Computed values

At the GGA-PBEsol level, In_Tl in TlY₃ [R-3m] (1-in-9 doping, with +0.75% equibiaxial strain parallel to (111)) shows a substitution energy E_sub of -0.27 eV. According to GGA-PBEsol, Al substituting for Ni in AuNiBi [F-43m] (1 in 8) (remark: doubtful) has a substitution energy E_sub of -0.09 eV. At the PBEsol+D3 level, O_N in Ca₄ClIN₂ [R-3m] (1 of 8 replaced) (remark: doubtful: it includes the strain energy of another functional's geometry) shows a substitution energy E_sub of -2.15 eV. According to r2SCAN+rVV10, Au_Co in Al₄CoNi₃ [P4/mmm] (1 of 8 replaced) has a substitution energy E_sub of 1.04 eV. At the MACE-MPA-0 (machine-learned potential) level, Sb_Te in CaGeTe₂ [R-3m] (1 of 14 replaced) shows a substitution energy E_sub of 1.01 eV. At the r²SCAN level, Ga_Cd in CdCs₂I₄ [P2₁/m] (1 of 4 replaced) shows a substitution energy E_sub of 1.31 eV. At the MACE-MPA-0 (machine-learned potential) level, Ta-site vanadium in Na₃S₄Ta [I-42m] (1 of 5 replaced) shows a substitution energy E_sub of 0.89 eV. According to AM05, H_O (site 3 of 4) in β-O₄SiSr₂ (1 of 16 replaced) (remark: doubtful: it includes the strain energy of another functional's geometry) has a substitution energy E_sub of 6.36 eV. According to r2SCAN+rVV10, S substituting for Te (site 2 of 5) in WMo3Se3Te5 [P1] (1 in 10) has a substitution energy E_sub of -1.12 eV. According to MACE-MPA-0 (machine-learned potential), Li_Sn in B₂F₂O₃Sn [P31m] (1 of 8 replaced) (remark: doubtful: it includes the strain energy of another functional's geometry) has a substitution energy E_sub of -1.06 eV. At the PET-OMat-S (machine-learned potential) level, Co substituting for Pt (4-fold site) in Ca2TiPt3Si4 [C222] (1 in 9) shows a substitution energy E_sub of 1.60 eV. At the LDA level, Zr_Pt (site 1 of 3) in PtS [P4₂/m] (1 of 16 replaced) (remark: doubtful: it includes the strain energy of another functional's geometry) shows a substitution energy E_sub of -1.75 eV. According to r²SCAN, Hf_Ti in C₄Si₃Ti [Amm2] (1 of 6 replaced) has a substitution energy E_sub of 0.66 eV. At the PET-MAD-S 1.6 (machine-learned potential) level, Ta_Zr (next to 8 In and 4 Zr) in AuIn₃Zr₄ [P4/mmm] (1 of 16 replaced) shows a substitution energy E_sub of 1.34 eV. At the GGA-PBEsol level, Mn substituting for Fe in FeAl3Si2 [Pbcn] (1 in 4) shows a substitution energy E_sub of 0.34 eV. According to r2SCAN+D3(BJ)-ATM+SOC, Au substituting for Ag in LaPt4Ag [F-43m] (1 in 4) has a substitution energy E_sub of 0.03 eV. According to MACE-MPA-0+D3(BJ) (machine-learned potential), W_Si (site 2 of 2) in Se₂Si [P2₁/c] (1 of 8 replaced) has a substitution energy E_sub of 1.38 eV. According to vdW-DF-C09, Nb substituting for Mo in MoInF6 [R-3] (1 in 4) (remark: doubtful: it includes the strain energy of another functional's geometry) has a substitution energy E_sub of -1.65 eV. According to LDA, Bi_Hg in cinnabar-type HgSe (1 of 12 replaced) (remark: doubtful: it includes the strain energy of another functional's geometry) has a substitution energy E_sub of 0.04 eV. At the GGA-PBEsol level, Ga_Al in Al₂Te₄Zn [P-42m] (1 of 8 replaced) shows a substitution energy E_sub of 0.29 eV. At the r2SCAN+rVV10 level, Li_Cu (next to 8 In and 2 Ni) in AgCu₂In₈Ni [C222] (1 of 6 replaced) shows a substitution energy E_sub of -0.30 eV. At the optPBE-vdW level, In_Pd (11-fold site) in GePd₂ [P31m] (1 of 18 replaced) (remark: doubtful: it includes the strain energy of another functional's geometry) shows a substitution energy E_sub of 0.99 eV. According to GGA-PBEsol, W substituting for Al (6-fold site) in δ-Pd2Al3 [P-3m1] (1 in 18) has a substitution energy E_sub of 4.26 eV. According to r²SCAN, Bi substituting for Ta in Ta2VO6 [P42/mnm] (1 in 8) (remark: not the ground state) has a substitution energy E_sub of 5.46 eV. At the MACE-MPA-0 (machine-learned potential) level, Fe substituting for Cr in V3Cr [P4/mmm] (1 in 8) shows a substitution energy E_sub of -0.33 eV. According to HSE, Ru_Pt (site 1 of 3) in CuLa₂Pt₄Si₃ [C222] (1 of 12 replaced) has a substitution energy E_sub of 0.18 eV. At the SOGGA11 level, Te_S (site 7 of 7) in ReS₇SeW₃ [P3m1] (1 of 21 replaced) (remark: doubtful: it includes the strain energy of another functional's geometry) shows a substitution energy E_sub of 1.00 eV. At the r²SCAN level, Sc substituting for Nb in NbVGe2Sb2 [P4mm] (1 in 4) shows a substitution energy E_sub of -0.49 eV. According to r2SCAN+D3(BJ), La_Ba in Ba₂O₆RuTi [Cmmm] (1 of 6 replaced) (remark: doubtful: it includes the strain energy of another functional's geometry) has a substitution energy E_sub of -2.03 eV. According to GGA-PBEsol, Ca substituting for Mg in MgZn2O3 [C2221] (1 in 8) has a substitution energy E_sub of -0.20 eV. At the GGA-PBEsol level, Zn_Ag in Ag₂GaSnSr [I4mm] (1 of 10 replaced) shows a substitution energy E_sub of -0.06 eV. At the OFR2 level, Rh_Al in chalcopyrite AgAlS₂ (1 of 8 replaced) (remark: doubtful: it includes the strain energy of another functional's geometry) shows a substitution energy E_sub of 3.84 eV.